Simulation summary

formula & system & functional & remark & vacancy-mechanism activation energy referenced to Ir self-diffusion, ΔE$_m$ − E$_b$ with E$_b$ positive for attraction [eV] \\
\hline
Ir-site Si in amorphous Ir$_{45}$Ta$_{55}$ & averaged over the different sites & RPBE on r2SCAN geometries & the same calculation in r2SCAN missed its lab check; a learned potential made the glass; only 1 site gave a value; sites were chosen for an easy hop of the host's atom & -0.39 \\